| Formula | Symmetry | System | Functional | Remark | Bulk modulus [GPa] | experimental value |
|---|---|---|---|---|---|---|
| Mg5Se4Te | I4/mmm | - | MACE-MPA-0 (machine-learned potential) | - | 57 | - |
| tetragonal Mn4Fe | No. 87 | - | MEAM (force field) | doubtful: it relaxed to a cell whose proportions differ from the given one's by over 8% | 142 | - |
| Ir7Zn | Fm-3m | - | PBEsol | - | 348 | - |
| cubic Ba2BiAsO6 | No. 225 | - | PBEsol | - | 140 | - |
| Al4SnSb2Se | I-42m | - | PBEsol | - | 52 | - |
| Co2PtAl4 | R-3m | - | MACE-MPA-0 (machine-learned potential) | - | 166 | - |
| tetragonal CsFe2As2 | No. 139 | - | PBEsol | - | 52 | - |
| orthorhombic BaMgLa2O5 | No. 71 | - | MACE-MPA-0 (machine-learned potential) | - | 111 | - |
| tetragonal Sc3NiZn2 | No. 123 | - | PET-OMat-S (machine-learned potential) | - | 80 | - |
| CdAl2O4 | Imma | on the lattice of CdFe2O4 | PET-OMat-S (machine-learned potential) | - | 99 | - |
| rhombohedral Cd2Zn2STe3 | No. 160 | lattice fixed to that of Mg2Zn2STe3 | PBEsol | - | 52 | - |
| tetragonal Ti2PdSb3 | No. 115 | - | PBEsol | - | 113 | - |
| tetragonal Mn2FeIr2CoAl2 | No. 115 | - | PET-OMat-S (machine-learned potential) | - | 197 | - |
| tetragonal CsPb2F5 | No. 139 | - | r2SCAN+rVV10 | - | 39 | - |
| monoclinic Cd5HgS3Te3 | No. 8 | - | MACE-MPA-0 (machine-learned potential) | - | 39 | - |
| tetragonal TaFeNi2 | No. 139 | - | PET-OMat-S (machine-learned potential) | - | 170 | - |
| tetragonal FePt2Ni | No. 139 | - | EAM (force field) | - | 211 | - |
| MgNiN | P4/mmm | - | r2SCAN | - | 143 | - |
| monoclinic In2Ga2SSe3 | No. 6 | - | PET-OMAD-S+D3(BJ) (machine-learned potential) | - | 36 | - |
| tetragonal Ta4P5 | No. 87 | - | SevenNet-l3i5 (machine-learned potential) | - | 125 | - |
| hexagonal Ti2CoAl3 | No. 194 | - | PET-OMat-S (machine-learned potential) | - | 124 | - |
| cubic carbon disulfide | No. 205 | - | rVV10 | - | 9 | - |
| B1 beryllium oxide | - | - | r2SCAN | - | 262 | BeO (P63mc): bulk modulus 220.1 GPa (adiabatic) |
| rhombohedral In3Al5As3Sb5 | No. 160 | - | PBEsol | - | 53 | - |
| monoclinic Nb4Ru5Cu | No. 12 | - | PET-MAD-S 1.6 (machine-learned potential) | - | 203 | - |
| PdGe | Cmcm | on the lattice of PdSb | PET-MAD-S 1.6 (machine-learned potential) | - | 43 | - |
| LaCoH6 | R-3m | - | r2SCAN | - | 75 | - |
| hexagonal TaHg3 | No. 187 | - | HSE06 | - | 102 | - |
| Sc3Rh2Ag3 | P-62m | on the lattice of Sc3Co2Ag3 | SevenNet-l3i5 (machine-learned potential) | - | 132 | - |
| LiInGeS4 | I-4 | - | PET-OMAD-S+D3(BJ) (machine-learned potential) | - | 33 | - |
| tetragonal TaTi3 | No. 139 | - | PBEsol | - | 136 | - |
| tetragonal Zn2SeO | No. 115 | - | PBEsol+U+D4 | - | 97 | - |